Relaxed structures from a DFT study of the ligand transfer F* + AlH(CH3)2 → H* + AlF(CH3)2, which hands H to the added Al atom (originally bonded to 5 F) on α-AlF3(01-12) with one added AlF3 unit

They can include metastable forms and reference structures, such as a clean host or a free molecule. Learned potentials proposed many of the starting structures, and made any amorphous part.

A slab (Al50C2F147H7), relaxed in r2SCAN+rVV10 with the first 56 atoms held:
206
Lattice="13.872 0 0 0.5614 13.8607 0 0 0 30" pbc="T T F"
F 6.68 0.451 6
F 13.616 0.451 6.001
F 3.353 3.916 6
F 10.285 3.914 6.001
F 6.958 7.379 6.001
F 13.898 7.383 6
F 3.633 10.847 6
F 10.57 10.849 6
F 1.965 0.369 7.363
F 8.901 0.369 7.363
F 3.991 1.794 7.396
F 10.927 1.794 7.397
F 5.574 3.834 7.363
F 12.509 3.834 7.362
F 0.663 5.26 7.395
F 7.6 5.259 7.396
F 2.246 7.3 7.363
F 9.181 7.299 7.362
F 4.272 8.725 7.396
F 11.207 8.725 7.395
F 5.854 10.765 7.363
F 12.791 10.765 7.363
F 0.944 12.19 7.396
F 7.88 12.19 7.396
Al 0.153 0.141 7.579
Al 7.089 0.141 7.579
Al 3.762 3.606 7.579
Al 10.697 3.606 7.58
Al 0.434 7.072 7.579
Al 7.37 7.071 7.579
Al 4.042 10.536 7.579
Al 10.978 10.537 7.579
Al 3.605 0.18 7.966
Al 10.541 0.18 7.967
Al 0.277 3.646 7.966
Al 7.214 3.645 7.967
Al 3.886 7.111 7.966
Al 10.822 7.111 7.965
Al 0.559 10.576 7.966
Al 7.494 10.576 7.966
F 6.93 1.913 8.076
F 13.866 1.913 8.076
F 2.002 3.298 8.083
F 8.938 3.297 8.086
F 3.603 5.378 8.076
F 10.539 5.378 8.075
F 5.611 6.763 8.085
F 12.546 6.763 8.082
F 7.211 8.843 8.075
F 14.147 8.843 8.077
F 2.283 10.227 8.084
F 9.219 10.228 8.083
F 3.883 12.308 8.076
F 10.819 12.308 8.077
F 5.891 13.693 8.084
F 12.827 13.693 8.084
F 11.037 3.355 9.425
F 0.813 6.848 9.407
F 7.74 6.799 9.422
F 4.416 10.248 9.416
F 11.353 10.269 9.427
F 4.088 3.35 9.459
F 1.085 13.782 9.457
F 8.026 13.751 9.46
F 3.31 0.624 9.605
F 10.256 0.603 9.623
F 6.955 4.05 9.629
F 13.887 4.017 9.611
F 3.558 7.531 9.612
F 10.495 7.541 9.61
F 7.167 11.001 9.608
F 14.118 10.95 9.625
F 4.567 12.383 10.826
F 5.486 0.591 10.907
F 12.414 0.617 10.927
F 4.259 5.468 10.879
F 11.196 5.496 10.895
F 5.717 7.519 10.87
F 12.651 7.594 10.884
F 7.862 8.934 10.865
F 2.405 10.969 10.895
F 9.337 10.988 10.881
F 11.513 12.407 10.882
F 7.653 2.003 10.969
F 9.073 4.092 10.979
F 0.946 8.937 10.97
F 0.687 2.026 11.094
F 2.12 4.06 11.086
Al 0.528 7.215 11.128
Al 7.464 7.195 11.137
Al 4.156 10.656 11.128
Al 11.095 10.681 11.142
Al 0.286 0.256 11.219
Al 7.232 0.267 11.225
Al 3.904 3.724 11.216
Al 10.809 3.741 11.156
Al 3.764 0.258 11.307
Al 4.001 7.189 11.342
Al 10.938 7.229 11.342
Al 7.621 10.663 11.322
Al 10.698 0.282 11.365
Al 7.357 3.733 11.392
Al 0.369 3.778 11.351
F 13.936 5.545 11.431
Al 0.688 10.667 11.379
F 12.506 3.374 11.507
F 3.507 2.007 11.643
F 10.408 2.044 11.632
F 5.632 3.359 11.56
F 7.076 5.506 11.619
F 2.243 6.864 11.598
F 9.183 6.896 11.613
F 3.764 8.959 11.612
F 10.675 8.99 11.616
F 5.87 10.337 11.612
F 12.802 10.336 11.638
F 7.383 12.407 11.631
F 14.304 12.401 11.58
F 2.586 13.765 11.575
F 9.518 13.774 11.62
F 3.843 4.198 12.945
F 10.689 4.216 12.935
F 14.086 7.491 12.928
F 7.134 7.665 12.883
F 3.866 11.131 12.877
F 10.779 11.154 12.886
F 0.022 0.491 12.971
F 6.958 0.661 12.986
F 7.987 10.305 13.048
F 4.76 13.733 12.988
F 7.697 3.53 13.13
F 0.367 3.937 13.113
F 4.39 6.926 13.059
F 11.321 6.98 13.064
F 1.073 10.424 13.117
F 11.678 13.854 13.072
F 2.193 0.641 14.24
F 9.112 0.63 14.343
F 4.317 2.05 14.298
F 8.113 12.438 14.305
F 11.254 2.178 14.369
F 2.328 7.494 14.356
F 9.272 7.622 14.352
F 4.499 9.044 14.372
F 11.457 9.11 14.424
F 2.216 3.442 14.479
F 7.85 5.62 14.507
Al 7.538 7.339 14.531
Al 4.223 10.773 14.524
Al 11.199 10.85 14.534
F 5.986 10.977 14.545
F 12.942 11.051 14.468
Al 10.919 3.887 14.622
Al 0.599 7.321 14.604
F 1.286 12.505 14.597
Al 3.915 0.345 14.714
Al 0.442 0.398 14.73
Al 7.388 0.354 14.726
F 13.922 2.133 14.673
Al 3.973 3.786 14.704
F 5.717 4.088 14.667
Al 7.78 10.753 14.808
Al 10.846 0.429 14.89
Al 0.528 3.804 14.903
Al 4.094 7.278 14.876
Al 11.014 7.37 14.882
Al 7.481 3.84 15.005
F 0.858 5.596 15.025
Al 0.826 10.789 14.98
F 5.628 0.034 15.088
F 12.612 0.072 15.148
F 7.175 2.067 15.142
F 9.301 3.527 15.119
F 12.617 4.136 15.144
F 3.738 5.514 15.108
F 10.688 5.582 15.079
F 5.907 7.033 15.108
F 12.805 7.057 15.116
F 0.51 8.97 15.15
F 9.552 10.489 15.097
F 4.11 12.446 15.115
F 7.442 8.998 15.187
F 2.631 10.443 15.155
F 11.048 12.476 15.157
F 1.061 0.814 16.405
F 3.499 0.83 16.379
F 3.589 3.262 16.41
F 3.777 7.753 16.444
F 8.326 13.763 16.415
F 10.55 0.906 16.463
F 10.687 7.784 16.465
F 7.565 11.235 16.496
F 1.03 3.378 16.576
F 7.351 4.253 16.614
F 0.513 11.083 16.586
Al 2.298 2.065 17.035
Al 8.142 12.513 17.704
H 10.171 10.955 17.89
H 10.67 12.651 17.953
H 5.681 13.083 18.084
C 9.903 11.944 18.277
H 2.332 2.026 18.582
C 6.568 12.997 18.719
H 6.132 0.105 19.212
H 9.976 11.872 19.365
H 6.331 12.274 19.504

A slab (Al50C2F147H7), relaxed in r2SCAN+rVV10 with the first 56 atoms held:
206
Lattice="13.872 0 0 0.5614 13.8607 0 0 0 30" pbc="T T F"
F 6.68 0.451 6
F 13.616 0.451 6.001
F 3.353 3.916 6
F 10.285 3.914 6.001
F 6.958 7.379 6.001
F 13.898 7.383 6
F 3.633 10.847 6
F 10.57 10.849 6
F 1.965 0.369 7.363
F 8.901 0.369 7.363
F 3.991 1.794 7.396
F 10.927 1.794 7.397
F 5.574 3.834 7.363
F 12.509 3.834 7.362
F 0.663 5.26 7.395
F 7.6 5.259 7.396
F 2.246 7.3 7.363
F 9.181 7.299 7.362
F 4.272 8.725 7.396
F 11.207 8.725 7.395
F 5.854 10.765 7.363
F 12.791 10.765 7.363
F 0.944 12.19 7.396
F 7.88 12.19 7.396
Al 0.153 0.141 7.579
Al 7.089 0.141 7.579
Al 3.762 3.606 7.579
Al 10.697 3.606 7.58
Al 0.434 7.072 7.579
Al 7.37 7.071 7.579
Al 4.042 10.536 7.579
Al 10.978 10.537 7.579
Al 3.605 0.18 7.966
Al 10.541 0.18 7.967
Al 0.277 3.646 7.966
Al 7.214 3.645 7.967
Al 3.886 7.111 7.966
Al 10.822 7.111 7.965
Al 0.559 10.576 7.966
Al 7.494 10.576 7.966
F 6.93 1.913 8.076
F 13.866 1.913 8.076
F 2.002 3.298 8.083
F 8.938 3.297 8.086
F 3.603 5.378 8.076
F 10.539 5.378 8.075
F 5.611 6.763 8.085
F 12.546 6.763 8.082
F 7.211 8.843 8.075
F 14.147 8.843 8.077
F 2.283 10.227 8.084
F 9.219 10.228 8.083
F 3.883 12.308 8.076
F 10.819 12.308 8.077
F 5.891 13.693 8.084
F 12.827 13.693 8.084
F 11.041 3.348 9.418
F 0.81 6.848 9.406
F 7.737 6.824 9.421
F 4.411 10.255 9.422
F 11.346 10.267 9.431
F 4.085 3.36 9.473
F 1.086 13.785 9.457
F 8.029 13.77 9.457
F 3.311 0.628 9.606
F 10.255 0.607 9.619
F 6.937 4.021 9.621
F 13.899 4.017 9.613
F 3.561 7.528 9.614
F 10.488 7.538 9.609
F 7.182 10.95 9.625
F 14.116 10.952 9.625
F 4.566 12.391 10.839
F 5.485 0.604 10.897
F 12.411 0.617 10.922
F 9.069 4.091 10.949
F 4.259 5.475 10.897
F 11.196 5.488 10.884
F 5.711 7.551 10.891
F 12.643 7.589 10.878
F 2.398 10.976 10.897
F 9.332 10.976 10.905
F 11.511 12.401 10.879
F 0.939 8.939 10.97
F 7.868 8.925 10.962
F 0.686 2.031 11.094
F 7.656 2.01 11.06
Al 10.807 3.736 11.144
F 2.126 4.066 11.13
Al 0.52 7.219 11.127
Al 7.456 7.197 11.144
Al 4.151 10.663 11.138
Al 11.088 10.674 11.15
Al 7.227 0.248 11.221
Al 0.285 0.258 11.217
Al 3.91 3.731 11.235
Al 3.766 0.266 11.311
Al 3.992 7.202 11.347
Al 10.931 7.22 11.338
Al 10.695 0.275 11.356
Al 0.366 3.781 11.355
Al 7.354 3.756 11.366
F 13.931 5.547 11.428
Al 0.682 10.669 11.382
Al 7.618 10.657 11.382
F 12.501 3.374 11.504
F 7.03 5.513 11.528
F 10.403 2.042 11.624
F 5.642 3.357 11.579
F 2.233 6.867 11.596
F 9.177 6.866 11.602
F 3.742 8.966 11.614
F 10.673 8.976 11.62
F 5.858 10.33 11.629
F 12.797 10.334 11.636
F 7.363 12.396 11.592
F 14.3 12.404 11.579
F 2.585 13.775 11.577
F 9.519 13.763 11.602
F 3.51 2.018 11.654
F 10.663 4.211 12.924
F 7.13 7.518 12.932
F 14.063 7.494 12.925
F 3.844 11.138 12.883
F 10.779 11.147 12.894
F 6.941 0.514 12.973
F 13.887 0.498 12.966
F 3.901 4.203 12.979
F 4.76 13.766 13
F 7.714 3.81 13.128
F 0.342 3.947 13.116
F 4.364 6.937 13.065
F 11.31 6.949 13.058
F 1.051 10.423 13.122
F 7.975 10.394 13.123
F 11.666 13.848 13.063
F 2.183 0.659 14.242
F 9.099 0.65 14.342
F 4.315 2.084 14.338
F 11.24 2.173 14.342
F 2.296 7.51 14.338
F 9.239 7.522 14.333
F 4.475 9.054 14.387
F 11.418 9.082 14.399
F 2.203 3.461 14.468
Al 4.223 10.794 14.534
Al 11.165 10.831 14.548
F 5.966 10.999 14.507
F 12.915 11.02 14.499
Al 10.918 3.871 14.604
Al 0.572 7.327 14.603
Al 7.508 7.324 14.607
F 1.266 12.508 14.588
F 8.159 12.487 14.55
Al 0.432 0.4 14.725
Al 3.905 0.36 14.729
Al 7.367 0.376 14.743
F 7.049 2.125 14.701
F 13.915 2.137 14.665
Al 3.947 3.809 14.74
Al 10.835 0.41 14.873
Al 0.514 3.809 14.9
F 5.71 4.17 14.86
Al 4.048 7.306 14.878
Al 10.989 7.352 14.869
Al 7.468 3.807 14.956
F 0.837 5.603 15.026
F 7.81 5.605 14.999
Al 0.813 10.791 14.987
Al 7.747 10.777 14.987
F 5.614 0.068 15.129
F 12.601 0.073 15.132
F 9.276 3.512 15.111
F 12.603 4.127 15.145
F 3.684 5.534 15.111
F 10.671 5.55 15.081
F 5.848 7.028 15.116
F 12.779 7.05 15.112
F 9.553 10.466 15.149
F 4.089 12.471 15.115
F 0.491 8.969 15.165
F 7.429 8.959 15.188
F 2.62 10.458 15.153
F 11.038 12.475 15.151
F 1.028 0.814 16.407
F 3.457 0.851 16.385
F 10.557 0.926 16.436
F 3.545 3.286 16.438
F 7.706 0.64 16.495
F 10.64 7.741 16.452
F 3.713 7.751 16.45
F 1.004 3.383 16.572
F 0.514 11.095 16.594
F 7.44 11.106 16.589
F 7.386 3.475 16.702
Al 2.255 2.063 17.052
Al 7.551 1.943 17.78
H 5.25 0.842 18.131
H 9.968 2.717 18.145
H 5.162 2.564 18.499
C 5.799 1.678 18.569
H 2.26 2.036 18.599
C 9.193 2.243 18.749
H 9.625 1.31 19.119
H 5.9 1.456 19.636
H 9.008 2.883 19.617

A slab (Al49F146H), relaxed in r2SCAN+rVV10 with the first 56 atoms held:
196
Lattice="13.872 0 0 0.5614 13.8607 0 0 0 30" pbc="T T F"
F 6.68 0.451 6
F 13.616 0.451 6.001
F 3.353 3.916 6
F 10.285 3.914 6.001
F 6.958 7.379 6.001
F 13.898 7.383 6
F 3.633 10.847 6
F 10.57 10.849 6
F 1.965 0.369 7.363
F 8.901 0.369 7.363
F 3.991 1.794 7.396
F 10.927 1.794 7.397
F 5.574 3.834 7.363
F 12.509 3.834 7.362
F 0.663 5.26 7.395
F 7.6 5.259 7.396
F 2.246 7.3 7.363
F 9.181 7.299 7.362
F 4.272 8.725 7.396
F 11.207 8.725 7.395
F 5.854 10.765 7.363
F 12.791 10.765 7.363
F 0.944 12.19 7.396
F 7.88 12.19 7.396
Al 0.153 0.141 7.579
Al 7.089 0.141 7.579
Al 3.762 3.606 7.579
Al 10.697 3.606 7.58
Al 0.434 7.072 7.579
Al 7.37 7.071 7.579
Al 4.042 10.536 7.579
Al 10.978 10.537 7.579
Al 3.605 0.18 7.966
Al 10.541 0.18 7.967
Al 0.277 3.646 7.966
Al 7.214 3.645 7.967
Al 3.886 7.111 7.966
Al 10.822 7.111 7.965
Al 0.559 10.576 7.966
Al 7.494 10.576 7.966
F 6.93 1.913 8.076
F 13.866 1.913 8.076
F 2.002 3.298 8.083
F 8.938 3.297 8.086
F 3.603 5.378 8.076
F 10.539 5.378 8.075
F 5.611 6.763 8.085
F 12.546 6.763 8.082
F 7.211 8.843 8.075
F 14.147 8.843 8.077
F 2.283 10.227 8.084
F 9.219 10.228 8.083
F 3.883 12.308 8.076
F 10.819 12.308 8.077
F 5.891 13.693 8.084
F 12.827 13.693 8.084
F 11.035 3.353 9.427
F 0.812 6.846 9.406
F 7.741 6.805 9.427
F 4.416 10.25 9.419
F 11.349 10.275 9.431
F 8.043 13.734 9.424
F 4.089 3.347 9.458
F 1.082 13.784 9.462
F 3.294 0.619 9.604
F 10.252 0.602 9.624
F 13.89 4.012 9.613
F 6.956 4.062 9.626
F 3.562 7.527 9.613
F 10.498 7.538 9.612
F 14.119 10.949 9.625
F 7.182 10.993 9.619
F 5.478 0.588 10.847
F 4.564 12.383 10.831
F 12.409 0.614 10.941
F 7.655 2.007 10.911
F 4.264 5.462 10.88
F 11.199 5.492 10.895
F 5.721 7.515 10.87
F 12.653 7.59 10.886
F 7.868 8.941 10.902
F 2.403 10.965 10.892
F 9.339 10.999 10.895
F 11.502 12.414 10.893
F 9.075 4.091 10.988
F 0.947 8.934 10.969
Al 7.225 0.273 11.143
F 0.688 2.021 11.101
F 2.124 4.052 11.089
Al 0.531 7.212 11.13
Al 7.467 7.197 11.146
Al 4.155 10.652 11.134
Al 0.285 0.252 11.225
Al 3.907 3.72 11.215
Al 10.813 3.742 11.158
Al 11.093 10.68 11.15
Al 3.762 0.253 11.304
Al 4.006 7.185 11.344
Al 10.94 7.227 11.345
Al 10.692 0.285 11.369
Al 7.359 3.733 11.387
Al 0.371 3.775 11.353
F 13.939 5.541 11.43
Al 0.688 10.662 11.381
Al 7.626 10.672 11.36
F 12.508 3.368 11.506
F 3.515 2.001 11.642
F 10.403 2.046 11.633
F 5.637 3.346 11.553
F 7.08 5.498 11.627
F 2.246 6.858 11.594
F 9.186 6.888 11.611
F 3.768 8.955 11.613
F 10.675 8.987 11.617
F 5.871 10.346 11.618
F 12.802 10.336 11.633
F 7.381 12.436 11.621
F 14.304 12.398 11.579
F 2.587 13.763 11.587
F 9.497 13.798 11.62
F 6.896 0.732 12.89
F 3.856 4.183 12.945
F 10.696 4.205 12.941
F 14.092 7.487 12.927
F 7.136 7.648 12.887
F 3.846 11.125 12.876
F 10.793 11.155 12.894
F 13.888 0.482 12.978
F 4.792 13.741 12.99
F 11.074 0.006 13.089
F 7.688 3.485 13.133
F 0.368 3.933 13.114
F 4.395 6.92 13.057
F 11.32 6.964 13.063
F 1.061 10.421 13.12
F 8.003 10.397 13.088
F 2.199 0.626 14.238
F 4.324 2.034 14.3
F 2.334 7.48 14.344
F 9.062 0.625 14.406
F 11.239 2.166 14.389
F 9.274 7.59 14.368
F 4.505 9.034 14.39
F 11.446 9.095 14.402
F 5.982 10.997 14.44
F 8.137 12.528 14.43
Al 7.324 0.405 14.535
F 2.22 3.428 14.472
F 7.84 5.601 14.506
Al 7.535 7.334 14.54
Al 4.243 10.768 14.52
Al 11.186 10.835 14.548
F 12.935 11.029 14.504
Al 10.923 3.881 14.631
Al 0.608 7.313 14.605
F 1.276 12.5 14.6
Al 3.915 0.334 14.725
Al 0.445 0.391 14.736
F 13.928 2.126 14.671
Al 3.974 3.775 14.705
F 5.727 4.045 14.667
Al 10.847 0.414 14.915
Al 0.534 3.797 14.905
Al 4.098 7.27 14.881
Al 11.018 7.363 14.885
Al 7.754 10.776 14.928
Al 7.487 3.84 15.015
F 0.866 5.586 15.026
Al 0.832 10.778 14.991
F 5.671 0.068 15.119
F 9.296 3.519 15.115
F 12.622 4.122 15.146
F 3.748 5.498 15.099
F 10.693 5.569 15.09
F 5.903 7.005 15.109
F 12.813 7.045 15.102
F 2.642 10.451 15.143
F 9.554 10.495 15.116
F 4.132 12.45 15.113
F 12.61 0.077 15.161
F 7.199 2.02 15.198
F 0.525 8.959 15.156
F 7.427 8.978 15.157
F 11.053 12.475 15.158
F 1.069 0.808 16.405
F 3.507 0.823 16.384
F 3.592 3.251 16.408
F 3.753 7.722 16.447
F 10.509 0.894 16.474
F 10.717 7.772 16.47
F 7.453 11.207 16.506
F 1.038 3.37 16.575
F 7.351 4.226 16.625
F 0.542 11.074 16.599
Al 2.302 2.058 17.043
H 2.336 2.02 18.589
